At the r²SCAN level, Ca5Al in Cmmm shows a Ca 3d partial density of states at the Fermi level per eV per Ca atom of 0.58 and an Al 3p partial density of states at the Fermi level per eV per Al atom of 0.52.
At the r²SCAN level, Nb2CoSi2 in Immm shows a Nb 4d partial density of states at the Fermi level per eV per Nb atom of 0.66, a Co 3d partial density of states at the Fermi level per eV per Co atom of 1.15 and a Si 3p partial density of states at the Fermi level per eV per Si atom of 0.12.
At the r²SCAN level, NiPd2Pt3 in C2/c shows a Ni 3d partial density of states at the Fermi level per eV per Ni atom of 0.85, a Pd 4d partial density of states at the Fermi level per eV per Pd atom of 0.93 and a Pt 5d partial density of states at the Fermi level per eV per Pt atom of 1.11.
At the r²SCAN level, CoRh2Ge4 in C2/m shows a Co 3d partial density of states at the Fermi level per eV per Co atom of 0.49, a Rh 4d partial density of states at the Fermi level per eV per Rh atom of 0.43, a Ge 4s partial density of states at the Fermi level per eV per Ge atom of 0.030 and a Ge 4p partial density of states at the Fermi level per eV per Ge atom of 0.24.
According to r²SCAN, AuAl7 in Fm-3m has an Au 5d partial density of states at the Fermi level per eV per Au atom of 0.077 and an Al 3p partial density of states at the Fermi level per eV per Al atom of 0.18.
At the r²SCAN level, LaAu2Zn4 in Cmmm shows a La 5d partial density of states at the Fermi level per eV per La atom of 0.93, a La 4f partial density of states at the Fermi level per eV per La atom of 0.11, an Au 5d partial density of states at the Fermi level per eV per Au atom of 0.065 and a Zn 3d partial density of states at the Fermi level per eV per Zn atom of 0.006.
At the r²SCAN level, Y6GeC2Se3 in C2/m shows an Y 4d partial density of states at the Fermi level per eV per Y atom of 0.13, a Ge 4s partial density of states at the Fermi level per eV per Ge atom of 0.001, a Ge 4p partial density of states at the Fermi level per eV per Ge atom of 0.25, a C 2p partial density of states at the Fermi level per eV per C atom of 0.013 and a Se 4p partial density of states at the Fermi level per eV per Se atom of 0.015.
At the r²SCAN level, Ag6S2F in C2/m shows an Ag 4d partial density of states at the Fermi level per eV per Ag atom of 0.031, a S 3p partial density of states at the Fermi level per eV per S atom of 0.24 and a F 2p partial density of states at the Fermi level per eV per F atom of 0.013.
At the r²SCAN level, LaPtGa2 in Cmcm shows a La 5d partial density of states at the Fermi level per eV per La atom of 0.81, a La 4f partial density of states at the Fermi level per eV per La atom of 0.12, a Pt 5d partial density of states at the Fermi level per eV per Pt atom of 0.29, a Ga 4s partial density of states at the Fermi level per eV per Ga atom of 0.038 and a Ga 4p partial density of states at the Fermi level per eV per Ga atom of 0.63.
According to r²SCAN, Au5In2 in C2/c has an Au 5d partial density of states at the Fermi level per eV per Au atom of 0.077, an In 5s partial density of states at the Fermi level per eV per In atom of 0.14 and an In 5p partial density of states at the Fermi level per eV per In atom of 0.34.
According to r²SCAN, YHfNi2P2 in P63/mmc has an Y 4d partial density of states at the Fermi level per eV per Y atom of 0.76, a Hf 5d partial density of states at the Fermi level per eV per Hf atom of 0.54, a Ni 3d partial density of states at the Fermi level per eV per Ni atom of 0.29 and a P 3p partial density of states at the Fermi level per eV per P atom of 0.093.
According to r²SCAN, MgNi2Ir in Cmmm has a Ni 3d partial density of states at the Fermi level per eV per Ni atom of 0.96 and an Ir 5d partial density of states at the Fermi level per eV per Ir atom of 1.13.
According to r²SCAN, Pd4Au5 in Immm has a Pd 4d partial density of states at the Fermi level per eV per Pd atom of 0.62 and an Au 5d partial density of states at the Fermi level per eV per Au atom of 0.10.
According to r²SCAN, V4FeIr5 in P4/mmm has a V 3d partial density of states at the Fermi level per eV per V atom of 1.02, a Fe 3d partial density of states at the Fermi level per eV per Fe atom of 0.73 and an Ir 5d partial density of states at the Fermi level per eV per Ir atom of 0.41.
According to r²SCAN, Ba3ScZn4 in P4/mmm has a Ba 5d partial density of states at the Fermi level per eV per Ba atom of 0.77, a Sc 3d partial density of states at the Fermi level per eV per Sc atom of 1.11 and a Zn 3d partial density of states at the Fermi level per eV per Zn atom of 0.007.
According to r²SCAN, Sr5Mg4Al in P4/mmm has a Sr 4d partial density of states at the Fermi level per eV per Sr atom of 0.91 and an Al 3p partial density of states at the Fermi level per eV per Al atom of 0.85.
At the r²SCAN level, Ba2LaAg in P4mm shows a Ba 5d partial density of states at the Fermi level per eV per Ba atom of 0.80, a La 5d partial density of states at the Fermi level per eV per La atom of 1.06, a La 4f partial density of states at the Fermi level per eV per La atom of 0.10 and an Ag 4d partial density of states at the Fermi level per eV per Ag atom of 0.050.
According to r2SCAN+rVV10, BaIn2As in P4mm has a Ba 5d partial density of states at the Fermi level per eV per Ba atom of 0.22, an In 5s partial density of states at the Fermi level per eV per In atom of 0.031, an In 5p partial density of states at the Fermi level per eV per In atom of 0.20, an As 4s partial density of states at the Fermi level per eV per As atom of 0.010 and an As 4p partial density of states at the Fermi level per eV per As atom of 0.14.
At the r²SCAN level, L12 La3In in Pm-3m shows a La 5d partial density of states at the Fermi level per eV per La atom of 1.17, a La 4f partial density of states at the Fermi level per eV per La atom of 0.12, an In 5s partial density of states at the Fermi level per eV per In atom of 0.007 and an In 5p partial density of states at the Fermi level per eV per In atom of 0.62.
At the r²SCAN level, CaY5Ag6 in Cmmm shows a Ca 3d partial density of states at the Fermi level per eV per Ca atom of 0.42, an Y 4d partial density of states at the Fermi level per eV per Y atom of 0.87 and an Ag 4d partial density of states at the Fermi level per eV per Ag atom of 0.056.
At the r²SCAN level, MgAg8 in I4/mmm shows an Ag 4d partial density of states at the Fermi level per eV per Ag atom of 0.041.
At the r²SCAN level, Na4Ce3MnS8 in R-3m shows a Ce 5d partial density of states at the Fermi level per eV per Ce atom of 0.018, a Ce 4f partial density of states at the Fermi level per eV per Ce atom of 4.42, a Mn 3d partial density of states at the Fermi level per eV per Mn atom of 0.006 and a S 3p partial density of states at the Fermi level per eV per S atom of 0.021.
According to r²SCAN, Ca3Au3Zn in C2/m has a Ca 3d partial density of states at the Fermi level per eV per Ca atom of 0.45, an Au 5d partial density of states at the Fermi level per eV per Au atom of 0.040 and a Zn 3d partial density of states at the Fermi level per eV per Zn atom of 0.005.
At the r²SCAN level, Y2Ni2Sn in P4/mbm shows an Y 4d partial density of states at the Fermi level per eV per Y atom of 0.53, a Ni 3d partial density of states at the Fermi level per eV per Ni atom of 0.36, a Sn 5s partial density of states at the Fermi level per eV per Sn atom of 0.028 and a Sn 5p partial density of states at the Fermi level per eV per Sn atom of 0.36.